DFT results

[RPBE//rev-vdW-DF2] BF2_ads on rhodium (100) (remark: the same calculation in rev-vdW-DF2 missed its lab check): energy of formation from HF(g), BH3(g) and H2(g) = -2.98 eV
[PBEsol ΔSCF on HSE06 geometries] SiO2/Si(111) stack, Si atom (bonded to 4 O at 1.59 to 1.64 Å; 4.0 Å from the defect's centre; 2.2 Å into the amorphous SiO2 from the interface) at an O dangling bond (backed by one Si) (charge 0; spin moment 1 μB; 4.2 Å into the amorphous SiO2 from the interface) in a stack (remark: atoms' shifts narrowly missed their lab check; one small model of the interface; the mean of any spin-split line; atoms move off their sites; the defect has rebonded away from its first site; the frozen core made Si's shifts 12% too large in test molecules): ΔEB(Si 2p) relative to the same atom in the defect-free system = 0.22 eV
[PBEsol ΔSCF on r2SCAN geometries] ordered Hf0.5Zr0.5O2 (space group #7), N-Ga pair (N_O–Ga_Hf), polar orthorhombic phase, Hf and Zr in alternate (001) planes, charge +2, on the O site with 2 Hf at 2.12 to 2.24 Å and 2 Zr at 2.15 to 2.26 Å, atom: N with 2 O at 1.44 to 1.47 Å, 1 Ga at 1.96 Å and 2 Zr at 2.44 to 2.84 Å, part of the defect (remark: such values missed their lab check): N 1s core-level binding energy shift relative to substitutional N on the O site in charge state -1 = 6.10 eV
[r2SCAN + transition-state theory with a kT/h prefactor] regular Si-Si bond near the interface of SiO2 on relaxed Si0.5Ge0.5(001), 0.7 Å into the Si0.5Ge0.5 from interface 2, total charge 0, reaction: Si-Si + HF → Si-F + H-Si (remark: one path at one site in one model; not checked against measurements): log10 of the zero-point-energy-corrected forward reaction frequency in Hz (s⁻¹) at 125 °C = -4.0, log10 of the zero-point-energy-corrected forward reaction frequency in Hz (s⁻¹) at 400 °C = 3.2, base-10 logarithm of the reverse rate constant (s⁻¹) including zero-point energy at 125 °C = -7.7, base-10 logarithm of the reverse rate constant (s⁻¹) including zero-point energy at 400 °C = 0.9
[DD-PBE0 on HSE06 geometries] bixbyite In2O3, Te-on-O substitution (Te_O), charge +1, spin 1/2, about C1 symmetry, nucleus: In with 5 O at 2.08 to 2.28 Å and 1 Te at 3.06 Å, 3.06 Å from the atom with the most spin (remark: this charge is never the stable one): ¹¹⁵In nuclear quadrupole coupling constant = 172 MHz, Voronoi spin population of the atom = 0.086 electrons
[PBEsol on rescaled r2SCAN geometries] PdSi (palladium silicide) (space group #62), free-standing wire, 0.99 nm across and running along [010],, 18 atoms per repeat, as Pd9Si9 (remark: not checked against measurements): per-atom excess energy E_exc vs. bulk (0 K) = 0.668 eV atom⁻¹, excess energy per unit nominal surface area at 0 K = 1.81 J m-2
[r2SCAN+rVV10] a 4-atom Pd cluster on monolayer 1T-SnS2, lowest heaped or upright form: smallest Pd-Pd separation within the cluster = 2.61 Å, shortest adsorbate–S(surface) distance = 2.31 Å, qB(cluster) = 0.56 e, net spin magnetization of the cluster by Hirshfeld partitioning = 0.0 μB, adhesion energy of the cluster to the support, without cluster relaxation energy (positive = attractive) = 5.29 eV
[rev-vdW-DF2 with HSE06 band edges] ordered Ga0.75Al0.25P (space group #215), In-on-Ga substitution (In_Ga), an ordered alloy, with the pure elements as reservoirs (remark: not checked against measurements): formation energy ΔEf with the Fermi level at the center of the bandgap = 0.65 eV, equilibrium charge state for a mid-gap Fermi level = 0.00 e
[LAK on r2SCAN geometries] amorphous Ga-Zn oxide (Ga:Zn = 2:1), O atom (bonded to 2 Ga and 1 Zn at 1.83 to 1.95 Å) (the 4th highest in coupling of 4 such), defect-free, quenched sample 6 (remark: such values missed their lab check; a learned potential made the glass): ¹⁷O quadrupole coupling constant (C_Q) = 4.24 MHz
[r²SCAN] wurtzite GaN, N-Al pair (N_i–Al_Ga), charge 0, C1 symmetry, local vibrational mode: the 3rd highest of 6, in a phonon gap: angle of the mode eigenvector to the crystallographic c axis at the defect's aluminum atom = 25 °
[r²SCAN] interstitial H near the interface of SiO2 on relaxed Si0.25Ge0.75(001), 1.2 Å into the amorphous SiO2 from interface 2, bonded to 1 Ge at charge +1, bonded to 1 Si at charge -1, Fermi level at the VBM of Si0.25Ge0.75, against H2 molecules (remark: one site in one model; its rebonding leaves an atom further out short of a bond; not checked against measurements): E^f (q = 0) = 1.21 eV
[rev-vdW-DF2] atomic H adsorbed on Si-terminated IrSi(011) (axes b < a < c) precovered with 8.3 I per nm², 1.57 nm² cell (remark: this method missed its lab check on clean surfaces): ΔEf (vs. H2(g)) = -0.49 eV, ΔΔE_ads vs. clean surface (positive = weaker binding) = -0.13 eV
[PBEsol on r2SCAN geometries] zinc interstitial in amorphous La2O3, mean over cells' lowest sites (remark: not checked against measurements; a learned potential made the glass; charge or spin leaves the guest in some cells): (+2/0) charge transition level above the VBM = 2.40 eV
[collision-limit rate theory on ωB97M-V//ωB97X-D3(BJ)] homogeneous gas reaction in which HfHF3 and BH3 swap ligands to yield HfH2F2 and BH2F (remark: not checked against measurements; no saddle was found, and the real rate may be far lower; the pair may be trapped as a complex): upper limit to log₁₀ k at 100 °C (high-pressure limit, k in cm³ molecule⁻¹ s⁻¹) = -19.7, upper limit to log₁₀ k at 200 °C (high-pressure limit, k in cm³ molecule⁻¹ s⁻¹) = -17.3, upper limit to log₁₀ k at 300 °C (high-pressure limit, k in cm³ molecule⁻¹ s⁻¹) = -15.7, upper limit to log₁₀ k at 400 °C (high-pressure limit, k in cm³ molecule⁻¹ s⁻¹) = -14.6
[r2SCAN with HSE06 band edges] ordered Mg0.5Zn0.5O (space group #26), Ru-on-Zn substitution (Ru_Zn), an ordered alloy, in the growth that favours it most, with chemical potentials relative to the elements of 0 eV for Ru and -1.49 eV for Zn (remark: the host itself is unstable; the chemical potentials are unsure; not checked against measurements): ΔEf(q = +2) with the Fermi energy at the VBM = -1.85 eV, ΔEf(q = +1) with the Fermi energy at the VBM = 0.14 eV, ΔEf(q = 0) with the Fermi energy at the VBM = 2.81 eV, ΔEf(q = -1) with the Fermi energy at the VBM = 7.13 eV, formation energy ΔEf with the Fermi level at the center of the bandgap = 2.01 eV
[HSE] monoclinic ZrO2, Mg-C pair (Mg_Zr–C_O), in its lowest form at each charge (remark: the supercell may bias an open shell's anisotropy; not checked against measurements): change in defect formation energy at -1.5% volumetric strain under hydrostatic deformation, charge state 0 = 28 meV, change in defect formation energy at +1.5% volumetric strain under hydrostatic deformation, charge state 0 = -6 meV, formation enthalpy change of the defect in charge state 0 with -2% equibiaxial strain in the (001) plane = -12 meV, formation enthalpy change of the defect in charge state 0 with +2% equibiaxial strain in the (001) plane = -68 meV, formation energy change ΔE_form of the defect in charge state 0 (uniaxial stress ∥ [100], -1% strain) = 62 meV, formation energy change ΔE_form of the defect in charge state 0 (uniaxial stress ∥ [100], +1% strain) = -54 meV
[r2SCAN+rVV10 with HSE06 band edges] ordered Mg0.75Cd0.25Te (space group #215), Ti-on-Mg substitution (Ti_Mg), an ordered alloy (remark: this method missed its lab check): highest stable charge state = 2 e, lowest stable charge state = 0.00 e
[r2SCAN + a Boltzmann size-effect model] ScPtGa (space group Pnma), (001) top surface, current in that plane and perpendicular to [010], single crystal with fully diffuse surfaces (remark: not checked against measurements; its bulk resistivity comes from a calculation that missed its lab check): thin-film resistivity at 295 K and 5 nm thickness = 27.2 micro-ohm cm, thin-film resistivity at 295 K and 10 nm thickness = 24.6 micro-ohm cm, thin-film resistivity at 295 K and 20 nm thickness = 23.2 micro-ohm cm
[optB88-vdW//rev-vdW-DF2] CH2OH adsorbed on Ru(0001) precovered with 2,4-dimethylpentadienyl at 1.3 per nm², 1.59 nm² cell, dmpd: 2,4-dimethylpentadienyl (remark: the same calculation in rev-vdW-DF2 missed its lab check on clean surfaces; the clean surface's cell may differ in width): ΔΔE_ads vs. clean surface (positive = weaker binding) = -0.01 eV
[LDA] polar orthorhombic (Pca21) HfO2 with Sr on 6.25% of the cation sites and W on 6.25% of the cation sites, stress-free, one quasi-random Hf28Sr2W2O64 cell (remark: not checked against measurements): one third of the trace of the optical dielectric tensor = 5.29
[r2SCAN on r2SCAN+rVV10 geometries] pristine Ti(0001), Co atom (in C6H5CoO; bonded to 6 C, and to 3 Ti of the surface) of the adsorbed product of the step CoCp(CO)2 → Co(C5H5)(CO)* + CO*, coverage 0.84 per nm² (remark: the product may have lower forms): ground-state QTAIM charge of Co = -0.18 e, Bader atomic charge q(Co) in the core-hole final state, hole charge counted = -0.13 e, increase in the adsorbate's Bader electron population with the core hole (an overestimate of the charge transfer) = 0.87
[HSE06 on r2SCAN+rVV10 geometries] polar Pca2₁ phase of Hf0.5Zr0.5O2 with 3.12 cat.% Ba and compensating vacancies on 1.56% of O sites, (001) film at +2% biaxial strain, one quasi-random Zr16Hf15BaO63 cell, lowest unconstrained path found for polarization reversal in 32 formula units (remark: not checked against measurements; the path passes a structure below both polar states; its saddle is one of uniform reversal): energy barrier for polarization reversal = 12.6 meV per formula unit
[r²SCAN] amorphous Ga-Zn-O with Ga:Zn = 5:1, O atom (bonded to 2 Ga and 1 Zn; 2.99 Å from the defect) at an O vacancy (charge +2; the missing O was bonded to 3 Ga; nearest metals Ga at 2.0 Å, Ga at 2.2 Å, Ga at 2.2 Å, Ga at 3.1 Å and Ga at 3.6 Å) (remark: not checked against measurements; a learned potential made the glass; without the cell's charged background, about 0.2 eV higher per unit of positive charge; with the core hole its sign may differ): O 1s binding energy shift without final-state effects, relative to the O average in the defect-free film = -0.33 eV, O 1s BE shift (initial state only, same atom, defective minus pristine) = -0.37 eV
[transition-state theory on HSE06-D3(BJ)//r2SCAN+rVV10] α-cristobalite SiO2(101) with 4.9 F per nm², ligand transfer F* + AlH(CH3)2 → H* + AlF(CH3)2, which hands H to a top Si atom (originally bonded to 3 O and 1 F), 1.63 nm² cell (remark: r2SCAN+rVV10 missed its lab check on barriers; a higher saddle may lie on the way): base-10 logarithm of the forward rate per unoccupied site in s⁻¹, from the gas at 1 Torr, 150 °C = 4.2, base-10 logarithm of the forward rate per unoccupied site in s⁻¹, from the gas at 1 Torr, 250 °C = 3.6, base-10 logarithm of the forward rate per unoccupied site in s⁻¹, from the gas at 1 Torr, 350 °C = 3.2, log10 of the first-order rate constant in s⁻¹ for reaction of the adsorbed reactant at 150 °C = 9.9, log10 of the first-order rate constant in s⁻¹ for reaction of the adsorbed reactant at 250 °C = 10.4, log10 of the first-order rate constant in s⁻¹ for reaction of the adsorbed reactant at 350 °C = 10.6